Computed values

[r2SCAN+rVV10] PtSTe (space group C2/m, monoclinic): states at the Fermi level per eV per atom of its element (Pt 5d) = 0.17, states at the Fermi level per eV per atom of its element (Te 5s) = 0.015, states at the Fermi level per eV per atom of its element (Te 5p) = 0.17, states at the Fermi level per eV per atom of its element (S 3p) = 0.18
[DFT-r2SCAN] Au5Fe (space group C2/m, monoclinic): states at the Fermi level per eV per atom of its element (Fe 3d) = 0.96, states at the Fermi level per eV per atom of its element (Au 5d) = 0.095
[DFT-r2SCAN] AgCaSn2 (space group Cmcm, orthorhombic): states at the Fermi level per eV per atom of its element (Ca 3d) = 0.35, states at the Fermi level per eV per atom of its element (Ag 4d) = 0.064, states at the Fermi level per eV per atom of its element (Sn 5s) = 0.062, states at the Fermi level per eV per atom of its element (Sn 5p) = 0.38
[DFT-r2SCAN] LaMg10Sr (space group Pmmm, orthorhombic): states at the Fermi level per eV per atom of its element (Sr 4d) = 0.91, states at the Fermi level per eV per atom of its element (La 5d) = 1.59, states at the Fermi level per eV per atom of its element (La 4f) = 0.097
[r2SCAN+U] LaMnO3 (space group Pm-3m): states at the Fermi level per eV per atom of its element (La 5d) = 0.003, states at the Fermi level per eV per atom of its element (La 4f) = 0.006, states at the Fermi level per eV per atom of its element (Mn 3d) = 0.26, states at the Fermi level per eV per atom of its element (O 2p) = 0.062
[DFT-r2SCAN] Co4Ge4La3 (space group C2/m, monoclinic): states at the Fermi level per eV per atom of its element (La 5d) = 0.43, states at the Fermi level per eV per atom of its element (La 4f) = 0.056, states at the Fermi level per eV per atom of its element (Co 3d) = 0.52, states at the Fermi level per eV per atom of its element (Ge 4s) = 0.012, states at the Fermi level per eV per atom of its element (Ge 4p) = 0.21
[DFT-r2SCAN] Ca2In2Zn15 (space group R-3m, rhombohedral): states at the Fermi level per eV per atom of its element (Ca 3d) = 0.48, states at the Fermi level per eV per atom of its element (Zn 3d) = 0.006, states at the Fermi level per eV per atom of its element (In 5s) = 0.037, states at the Fermi level per eV per atom of its element (In 5p) = 0.29
[DFT-r2SCAN] Fe3Pd2Rh3 (space group Immm, orthorhombic): states at the Fermi level per eV per atom of its element (Fe 3d) = 0.62, states at the Fermi level per eV per atom of its element (Rh 4d) = 0.29, states at the Fermi level per eV per atom of its element (Pd 4d) = 0.45